Calculated properties

Within r2SCAN, substitutional Re on the Nb site in NbN in P-6m2 (chemical potentials bounded by the elemental phases or spontaneous vacancy formation, competing compounds not considered) (remark: not checked against measurements) is found to have a Re impurity formation energy in the Nb-rich limit, referenced to bulk Re of 2.86 eV and a Re impurity formation energy in the N-rich limit, referenced to bulk Re of 0.20 eV.

Mn substituting for Ni at the coincidence interface of NiAl(110) with two sheets of graphene (one solute atom per 1.04 nm², matched at 9:20 surface cells, rotated by 30°, graphene strained by 0.8% and -1.2%) was studied in rev-vdW-DF2 (remark: the same calculation in r2SCAN missed its lab check; an idealized interface, with no sites tried inside the graphene), where its Rice-Wang strengthening energy per solute atom (positive = strengthening, negative = embrittling), solute remaining on the NiAl surface equals 0.01 eV.

Within HSE06, C on O's site next to Ti on Hf's site in HfO2 in Pca21 (charge -1, spin 1/2, on the O site with 3 Hf at a mean 2.10 Å, about C1 symmetry, nucleus: O with 2 Hf at 2.02 to 2.12 Å and 1 Ti at 2.10 Å, 2.66 Å from the atom with the most spin) (remark: this charge is never the stable one; the electron may be partly the host's own) is found to have an isotropic ¹⁷O hyperfine constant A_iso of -10.3 MHz, an A_dip(¹⁷O) (A∥ = A_iso + 2A_dip) of -5.94 MHz, a ¹⁷O nuclear quadrupole coupling e²Qq/h of 1.92 MHz, a η_Q of 0.71, an atomic spin population (Voronoi partitioning) of 0.036 electrons and a s-projected spin magnetization within the atom's PAW sphere of 0.001 electrons.

Within ωB97M-V/C-PCM//B3LYP-D4, the Si–H bond-breaking reaction of the model silicon cluster SiH(SiH3)F-H with OH⁻ in water (1 M etchant, 3 more waters treated explicitly, associative channel) (remark: this method missed its lab check; no saddle was found, so a constrained structure stands in for it) is found to have a first transition-state free energy with respect to infinitely separated reactants (silicon–oxygen bond formation and hydrogen transfer, 25 °C) of 33.9 kJ/mol and a ΔG_TS2 relative to the free reactants (Si-H breaking, T = 25 °C) of 19.3 kJ/mol.